compound, case, method, remark, H-H bond length in the molecule [Å], largest sheet-atom displacement [angstrom], net spin moment [Bohr magnetons]
one H2 molecule on free-standing monolayer 1H-WSe2 with one Se vacancy in the upper face, in its physisorption well on the upper side, r²SCAN+rVV10, the molecule can also react with the sheet, 0.745, 0.00, 0.00